DFT results

vacant O site with 2 hydrogen atoms introduced, located close to where amorphous Al2O3 meets the (001) face of bixbyite In2O3, 0.1 Å deep in a-Al2O3, measured from interface 1
functional: HSE06
remark: one site in one model; includes a wider rearrangement of the stack; the passivant doesn't stay bonded at the defect; the defect moves or rebonds away from this site; an unsure charge correction; not checked against measurements
binding energy (positive if bound) relative to 2 separate atoms of interstitial H 4.9 Å into the amorphous Al2O3 (Fermi level at the CBM of bixbyite In2O3): 0.81 eV